Simulation summary

crystal; space group; case; method; DOS within ~0.4 eV of EF [states/eV per atom]
tetragonal Sc₃BC₃; P4/mmm, tetragonal; neutral boron vacancy defect, 28-atom supercell; DFT (r2SCAN); 0.301